## substitutional As on a Si site at the metastable C54 TiSi₂(001)/N-terminated wurtzite AlN(0001̄) coincidence interface, substituting on the most compressed Si site, one solute atom per 0.79 nm², matched at 4:9 surface cells, rotated by 0.1°, AlN strained by 2.5% and 1.9%, with a the shortest axis and c the longest
r2SCAN results
remark: not checked against measurements; an idealized interface, with no sites tried inside the AlN; the clean interface may be only metastable
energy change on moving the solute from a substitutional site in bulk TiSi₂ to the segregation site: -0.06 eV

## SiO₂ (amorphous, 4.1 surface OH per nm²), C atom (in C2H5OSb; bonded to 3 H and C) of the adsorbed product of the step O-H* + O-Sb(OEt)2* → (O)2Sb(OEt)* + EtOH (earlier: Sb(OEt)3 binds at O-H and loses OEt as EtOH), surface coverage 0.69 nm⁻²
PBEsol ΔSCF on r²SCAN+rVV10 geometries results
remark: not checked against measurements; one small patch, and a learned potential made the glass; the surface is metastable, as it has a lower form; the product may have lower forms; less sure, as electrons probably drifted into a level that the hole pulls down
core-level C 1s binding-energy shift (relative to C bonded to 3 H and C in gaseous Sb(OEt)3): -0.19 eV